Simulation summary

According to HSEsol, AgSbS2 (P2/c) has a computed band gap of 1.27 eV. Experimentally, AgSbS2 (phase not stated) has a band gap of 1.73 eV.
At the TM level, the (10-10) surface of Sr2Ni3 (P-3m1) (7.0 Å film) (remark: doubtful: it includes the strain energy of another functional's geometry) shows a surface energy of 1.30 J/m².
At the HSEsol level, the (110) facet of CaAg<sub>2</sub>In intermetallic (Fm-3m, No. 225) (thickness t = 4.9 Å) (remark: doubtful: it includes the strain energy of another functional's geometry) shows a surface energy of 0.69 J/m².
At the PBEsol level, the (0001) facet of Y<sub>2</sub>Ga<sub>3</sub>Al<sub>3</sub> intermetallic (R-3m, No. 166) (thickness t = 9.3 Å) shows a work function of 3.76 eV.
According to PBEsol, the (100) facet of CoNi<sub>4</sub> intermetallic (C2/m, No. 12) (thickness t = 7.1 Å) has a surface energy of 2.71 J/m².
According to r2SCAN, indium palladium bismuth antimonide (InPd<sub>4</sub>Bi<sub>2</sub>Sb) (Imm2, No. 44) has a density of states within about 0.4 eV of the Fermi level of 0.447 states/eV per atom, a shear modulus (Hill average) of 26.21 GPa, a Young's modulus (Hill average) of 72.57 GPa, an energy of mixing from InPd4Sb3 and InPd4Bi3 in the Imm2 structure of 0.696 meV/atom, a Poisson's ratio (Hill average) of 0.384 and a longitudinal speed of sound in a polycrystal of 3.647 km/s.
According to r2SCAN+D3(BJ), calcium cadmium vanadium oxide (CaCdV<sub>2</sub>O<sub>7</sub>) (C2, No. 5) has a computed band gap of 3.34 eV.
According to r2SCAN, Nb<sub>3</sub>Co intermetallic (Pm-3n, No. 223) has a bulk modulus of 203 GPa.
At the HSE06 level, the (100) facet of hafnium molybdenum germanide (HfMoGe) (Pnma, No. 62) (thickness t = 13.9 Å) shows a work function of 3.11 eV.
According to PBEsol, CdSe (C2) has a density of states within about 0.4 eV of the Fermi level of 0.046 states/eV per atom.
According to r2SCAN, the (100) surface of Cd3Zn2S3Te2 (I-4m2) (6.3 Å film) has an electron affinity of 3.95 eV.
According to PBEsol, a neutral vacancy on the P sublattice (V<sub>P</sub>) (site 2 of 3) in gallium aluminum phosphide (GaAl<sub>5</sub>P<sub>6</sub>) (P-4m2, No. 115) (48-atom supercell) (remark: doubtful) has a computed widest gap near the Fermi level of 0.843 eV.
According to HSE12s, Mn2Fe2PtNi (Amm2) has a magnetic moment of 2.54 μB per atom.
At the r2SCAN+rVV10 level, the (100) facet of NbMo<sub>4</sub> intermetallic (I4/m, No. 87) (thickness t = 3.5 Å) shows a surface energy of 3.35 J/m².
At the PBEsol+SOC level, a neutral vacancy on the Ba sublattice (V<sub>Ba</sub>) in barium ytterbium tantalum oxide (Ba<sub>2</sub>YbTaO<sub>6</sub>) (I4/mmm, No. 139) (30-atom supercell) (remark: 4f moments left out) shows a net spin moment of the cell of 1.991 μB, a largest spin moment on one atom of 0.139 μB and a largest orbital moment on one atom, in size of 0.008 μB.
At the PBEsol level, Mn substituting for Mg (Mn<sub>Mg</sub>) in MgSn<sub>2</sub> intermetallic (R32, No. 155) (1 of 8 replaced) shows a lattice constant a of 5.674 Å, a lattice constant c of 15.71 Å, a mean distance from the doped site to its 12 nearest neighbours of 3.252 Å and a change in volume per atom of -1.016 %.
According to PBEsol, vanadium substituting for Hf (site 1 of 2) in hafnium zirconium oxide (Hf<sub>3</sub>ZrO<sub>8</sub>) (C2/m, No. 12) (1 of 12 replaced) has a net spin moment of the cell of 1 μB and a largest spin moment on one atom of 0.837 μB.
According to r2SCAN, Si substituting for Al (Si<sub>Al</sub>) in Ti<sub>3</sub>Co<sub>4</sub>Al intermetallic (P4/mmm, No. 123) (1 of 4 replaced) has a lattice constant a of 4.167 Å, a lattice constant c of 5.887 Å, a mean distance from the doped site to its 8 nearest neighbours of 2.517 Å and a change in volume per atom of -0.607 %.
At the HSE06 level, a slab cut parallel to the (001) plane of ZrIr<sub>4</sub>Sn<sub>6</sub> intermetallic (approximately 10 Å thick, indexed in the ordered unit cell, with Ge on the outermost Sn sites) shows a work function of 4.85 eV.
At the r2SCAN level, Ta substituting for Zr (Ta<sub>Zr</sub>) in hafnium zirconium germanide (Hf<sub>3</sub>Zr<sub>2</sub>Ge<sub>3</sub>) (P6<sub>3</sub>/mcm, No. 193) (1 of 8 replaced) shows a substitution energy of 0.57 eV.
According to PBEsol, SbVO<sub>4</sub> (Pbcn, No. 60) has a formation energy of -1.89 eV per atom.
At the optB88-vdW level, RuIr<sub>6</sub>Ga intermetallic (P4/mmm, No. 123) shows a density of states within about 0.4 eV of the Fermi level of 0.703 states/eV per atom.
At the HSE06@PBE level, the (10-10) facet of ZnTe (zinc telluride) (P6<sub>3</sub>mc, No. 186) (thickness t = 11.1 Å) shows an electron affinity of 3.49 eV. In the lab, ZnTe (F-43m) shows an electron affinity of 3.5 eV (300 K).
At the r2SCAN level, Ag2CuIn (C2/m) shows a density of states within about 0.4 eV of the Fermi level of 0.286 states/eV per atom.